Ti4C3 [C2/m], (311) face by r2SCAN+rVV10 → workfunction 3.57 eV
Y2Ni15Cu2 [R-3m], (10-10) face by DFT-r2SCAN → workfunction 4.11 eV
FeB-type YNi [Pnma], (101) surface, no spin by DFT-r2SCAN → workfunction 2.62 eV
MnFe8 [I4/mmm], (211) surface by DFT-r2SCAN → workfunction 4.28 eV
calcium monosilicide [Pnma], (001) face by DFT-r2SCAN → workfunction 3.14 eV
Pd6InBi [P4/mmm], (112) face by DFT-r2SCAN → workfunction 4.61 eV
C14 Laves phase KAu2 [P6_3/mmc], (10-10) face by DFT-r2SCAN → workfunction 2.62 eV
kagome CoSn, (11-20) face by DFT-r2SCAN → workfunction 4.09 eV
ZrMoN [P4/nmm], (001) face by r2SCAN+rVV10 → workfunction 2.88 eV
Nb4SiC2 [P6_3/mmc], (20-21) face by DFT-r2SCAN → workfunction 3.88 eV
CuTeSe [P2_13], (100) face by r2SCAN+rVV10 → workfunction 4.98 eV
ordered Hf0.25Ti0.75 [P6_3/mmc], (20-21) face by DFT-PBEsol → workfunction 4.07 eV
HfMoN2 [Pnma], (101) face by DFT-r2SCAN → workfunction 3.70 eV
Ta8Zn [I4/mmm], (301) face by DFT-r2SCAN → workfunction 4.75 eV
Sc3Ir2Ge3 [Cmcm], (170) face by DFT-r2SCAN → workfunction 3.73 eV
LaNi4B [P6/mmm], (10-12) face, spin polarization neglected by r2SCAN+rVV10 → workfunction 3.78 eV
Ti2ZnGa [P4/mmm], (111) face by DFT-r2SCAN → workfunction 4.29 eV
NaLaPb2 [P4/mmm], (211) face by DFT-r2SCAN → workfunction 3.11 eV
Hf5O2 [C2/c], (510) face by DFT-r2SCAN → workfunction 3.85 eV
Ba2W2N5 [C2/m], (001) face by DFT-r2SCAN → workfunction 1.37 eV
LuNiGa2 [Cmcm], (170) face, spin polarization neglected by DFT-r2SCAN → workfunction 3.50 eV
Zr5Ir3 [P6_122], (10-12) face by DFT-r2SCAN → workfunction 3.38 eV
W11Al4 [P4_2/mnm], (100) face by DFT-r2SCAN → workfunction 4.72 eV
CrB-type niobium monoboride, (131) face by DFT-r2SCAN → workfunction 3.50 eV; vs observed: NbB (Cmcm): work function = 3.61 eV (298 K)